DFT results

Ba$_{2}$ThN$_{2}$ [P-3m1, No. 164]; HSE06; calculated electronic band gap: 0.0 eV
K2TiF6 [P-3m1]; DD-r²SCANH; calculated electronic band gap: 10.7 eV